Computed values

HSE gives AlB2-type ZrB2 in P6/mmm, hexagonal (remark: doubtful: it includes the strain energy of another functional's geometry) an enthalpy of formation of -1.11 eV per atom. As measured, it has a formation enthalpy of -322.6 kJ/mol (C32, 298 K).

LDA predicts that the LuZnSn2(100) surface in P4/nmm, tetragonal (slab thickness = 6.4 Å) has an E_vac − E_F of 4.50 eV.